First-principles data

An O atom (bonded to 1 In, 1 Ga and 1 Zn at 1.82 to 2.06 Å) in a-InGaZnO4 obtained at a quenching rate of 3 K ps⁻¹ (non-defective cell, melt-quench realization 2) was studied in LAK on r²SCAN geometries (remark: such values missed their lab check; a learned potential made the glass), where its quadrupole coupling C_Q of ¹⁷O equals 3.39 MHz.